Calculated properties

Crystal, Case, Method, Remark, Energy of reaction with all species adsorbed separately [eV]
reaction RuO(dmbd)* → Ru(dmbd)* + O* on Ru(10-11), "dmbd: 2,3-dimethylbutadiene", optB88-vdW//rev-vdW-DF2, this method puts whole depositions too far uphill, -0.33
surface reaction Mo(CH3)I3* + H* ⟶ MoI3* + CH4* on the Mo(110) slab, -, RPBE//rev-vdW-DF2, this method puts whole depositions too far uphill; a bond is so stretched that an adsorbate may be little more than its pieces, -0.22